At the DFT (r2SCAN) level, In2GaAlSe6 (P-6m2) shows a V/N of 24.6 Å³ per atom.